Formula  Symmetry  Method  Formation energy [eV/atom]
Ba2 La1 O6 Sb1  Fm-3m  HSE  -2.7